When Cu₂LaF₈ (C2) is calculated with r2SCAN, the theoretical density is 4.85 g/cm3.